VNi6Pt (P-6m2) by r²SCAN + SOC => m$_{L}$(Pt) with spins along the c direction 0.060 Bohr magnetons
trigonal Ag$_{2}$FeO$_{4}$Sc (P-3m1) by r²SCAN + SOC => μ$_{orb}$ of Fe (spins ∥ [0.08 0.16 1]) 0.020 Bohr magnetons, μ$_{orb}$ of Fe (spins ∥ [0.50 1 −0.01]) 0.016 Bohr magnetons
HfV2Fe9 (R-3m) by r²SCAN + SOC => m$_{orb}$(Hf) for M ∥ a -0.027 Bohr magnetons
orthorhombic Cr$_{3}$Fe (Cmmm) by r²SCAN + SOC => m$_{orb}$(Fe) for M ∥ a 0.051 Bohr magnetons, m$_{L}$(Fe) with spins along the c direction 0.056 Bohr magnetons
orthorhombic CrNi$_{2}$Pd$_{6}$ (Fmmm) by r²SCAN + SOC => m$_{L}$(Cr) with spins along the c direction 0.023 Bohr magnetons, m$_{orb}$(Cr) for M ∥ a 0.028 Bohr magnetons
tetragonal HfMn$_{2}$Pt$_{9}$ (P4/mmm) by r²SCAN + SOC => m$_{L}$(Hf) with spins along the c direction 0.004 Bohr magnetons, m$_{L}$(Mn) with spins along the c direction 0.025 Bohr magnetons, m$_{orb}$(Hf) for M ∥ a 0.009 Bohr magnetons, m$_{orb}$(Mn) for M ∥ a 0.025 Bohr magnetons
tetragonal Cr$_{4}$RuV$_{5}$ (P4/mmm) by r²SCAN + SOC => m$_{L}$(Ru) with spins along the c direction 0.020 Bohr magnetons, m$_{orb}$(Ru) for M ∥ a 0.017 Bohr magnetons
tetragonal CrRh$_{6}$Ta (P4/mmm) by r²SCAN + SOC => m$_{L}$(Cr) with spins along the c direction 0.002 Bohr magnetons, m$_{orb}$(Cr) for M ∥ a 0.008 Bohr magnetons
Y₆MnBi₂ (P6̄2m) by r²SCAN + SOC => m$_{L}$(Bi) with spins along the c direction 0.005 Bohr magnetons, m$_{orb}$(Bi) for M ∥ a 0.007 Bohr magnetons
tetragonal FePt$_{5}$V$_{4}$ (P4/mmm) by r²SCAN + SOC => m$_{L}$(Fe) with spins along the c direction 0.067 Bohr magnetons
tetragonal LaPt$_{2}$TiZn (I-4m2) by r²SCAN + SOC => m$_{L}$(La) with spins along the c direction -0.016 Bohr magnetons, m$_{L}$(Ti) with spins along the c direction 0.022 Bohr magnetons, m$_{orb}$(La) for M ∥ a -0.011 Bohr magnetons
CrV2Te4 (C2/m) by r²SCAN + SOC => μ$_{orb}$ of Cr (spins ∥ [−0.24 0 1]) 0.032 Bohr magnetons, μ$_{orb}$ of V (spins ∥ [−0.24 0 1]) -0.013 Bohr magnetons, orbital magnetic moment of chromium with spins along the b axis 0.023 Bohr magnetons
Fe3AlGe (R-3m) by r²SCAN + SOC => m$_{L}$(Fe) with spins along the c direction 0.058 Bohr magnetons, m$_{orb}$(Fe) for M ∥ a 0.053 Bohr magnetons
Zr3Fe4Ge2 (P-62m) by r²SCAN + SOC => m$_{L}$(Zr) with spins along the c direction -0.010 Bohr magnetons, orbital magnetic moment of zirconium with spins along [210] -0.008 Bohr magnetons
monoclinic FeO$_{6}$Se$_{2}$ (P2$_{1}$/c) by r²SCAN + SOC => μ$_{orb}$ of Fe (spins ∥ [0.71 0 1]) 0.006 Bohr magnetons, orbital magnetic moment of iron with spins along the b axis 0.014 Bohr magnetons
tetragonal BFeNO (P4/nmm) by r²SCAN + SOC => m$_{L}$(Fe) with spins along the c direction 0.014 Bohr magnetons, m$_{orb}$(Fe) for M ∥ a 0.036 Bohr magnetons